Simulation summary

[rev-vdW-DF2] formation of NH2NH* and H* from N2H4* on the Ir(211) slab with EtCp preadsorbed at a surface density of 1.6 nm⁻², lateral cell area: 1.82 nm² (remark: not checked against measurements): reaction energy (each species adsorbed separately) = -0.71 eV